HSE03 predicts that CrRbO2 [R-3m] (at 10 GPa) has a net magnetization of 0.75 Bohr magnetons per atom.
DFT (r2SCAN) predicts that Ba4RuCrO8 [P4/mmm] has a net magnetization of 0.00 Bohr magnetons per atom.
DFT (LDA) gives CoMnO₇V₂ [C2] a net magnetization of 0.55 Bohr magnetons per atom.
RPBE gives HfMnO₆Sr₂ [P4/mmm] (+2.4% (001) biaxial strain) (remark: not the ground state) a net magnetization of 0.30 Bohr magnetons per atom.
DFT (r2SCAN) gives CsAgMnO3 [Cmcm] a net magnetization of 0.50 Bohr magnetons per atom.
DFT-PBE predicts that PdCo2Ni [P21/m] has a net magnetization of 1.09 Bohr magnetons per atom.
DFT-PBE gives NbO₈V₂W [P2/m] (+1% strain applied along the [100] axis) a net magnetization of 0.34 Bohr magnetons per atom.
WC predicts that CoCu [R3̄m] has a net magnetization of 0.76 Bohr magnetons per atom.